Calculated properties

Task: estimate the DD-r²SCAN result for copper on the hafnium site in monoclinic hafnium dioxide (total magnetization (μB): 2 for q = -1, 1 for q = -2, metastable minimum for q = -1) (remark: the host also self-traps holes; from an extrapolated curve; such barriers missed their lab check, and real ones can be far lower).
Answer: classical hole capture barrier at charge -2 from the configuration coordinate diagram 0.07 eV

Task: estimate the DD-r²SCAN result for interstitial N in wurtzite GaN (P63mc) (net spin 2 μB at charge +1 and 1 μB at charge 0) (remark: such barriers missed their lab check, and real ones can be far lower).
Answer: height of the crossing point above the initial-state minimum in the configuration coordinate diagram, electron capture at q = +1 0.12 eV, activation barrier for capture of an electron at charge +1, Marcus model 0.05 eV and Marcus activation energy for hole capture by the defect in charge state 0 0.44 eV

Task: estimate the DD-r²SCAN result for germanium on the silicon site complexed with a vacant nitrogen site in beta-silicon nitride (N site surrounded by 3 Si atoms averaging 1.74 Å away, m_tot(q = -2) = 1 μB, m_tot(q = -3) = 0 μB, q = -2 not in its ground-state configuration) (remark: it has rearranged away from the named sites; the carrier changes its orbital on the way; such barriers missed their lab check, and real ones can be far lower).
Answer: height of the crossing point above the initial-state minimum in the configuration coordinate diagram, electron capture at q = -2 0.32 eV and activation barrier for capture of an electron at charge -2, Marcus model 0.29 eV